When an In atom (neighbours O at 2.08, 2.14, 2.21 and 2.29 Å; nearest metal Zn at 2.81 Å; 1.78 Å from the defect) with the most spin in its sphere at an O vacancy (charge +1; the missing O was bonded to 1 In, 1 Ga and 1 Zn; nearest metals In at 1.8 Å, Ga at 2.2 Å, Zn at 2.2 Å, Zn at 2.8 Å and Ga at 3.0 Å) in amorphous InGaZnO4 (cooled at 3 K/ps) is calculated with HSE06 on r2SCAN geometries (remark: not checked against measurements; a learned potential made the glass; it may ionize in a larger cell; this method's Ga and In couplings were 30 to 70% too small in two measured radicals; the isotropic part lacks core polarization; this form is never the stable one in HSE06), the isotropic hyperfine parameter a for In-115 is 3432 MHz, the principal ¹¹⁵In hyperfine coupling constant of least magnitude is 3378 MHz, the A_mid(¹¹⁵In) (hyperfine principal value of intermediate magnitude) is 3382 MHz and the principal ¹¹⁵In hyperfine coupling constant of greatest magnitude is 3538 MHz.